First-principles data

Calculations on ordered TiTa0.5Nb0.5O4 (Pnc2) with GGA-PBEsol (remark: doubtful) yield an electronic density of states near the Fermi level (within about 0.4 eV) of 0.508 states/eV per atom and a spin polarization near E_F of 36.91 %.

In the lab, unstrained Cs2SnBr3I3 (cubic, Fm-3m) shows a band gap of 1.43 eV. Calculations on Cs2SnBr3I3 (R3m) (ε_biax = -1% in the (11-20) plane) with GGA-PBEsol yield a computed bandgap energy of 0.4 eV.

Calculations on MnFeAl4O8 (I-4m2) with PBE+U yield a cell volume per atom of 10 Å³/atom.

Calculations on Tl5Bi3 (I4/mcm) with CHGNet 0.3.0 (machine-learned potential) yield a cell volume per atom of 34 Å³/atom.